First-principles data

Within PBEsol, the (112̄0) surface of KIrS₂ (R3m, #160) (16.6 Å thick) is found to have a γ_surf of 0.96 J/m².
The (100) surface of alpha-WB (I41/amd) (7.8 Å film) was studied in PET-MAD-S 1.6 (machine-learned potential), where its γ_surf equals 3.74 J/m².